Q: What does AM05 give for Sc7Ga5Ge6O30 (P1)?
A: The electron effective mass is 0.42 electron masses.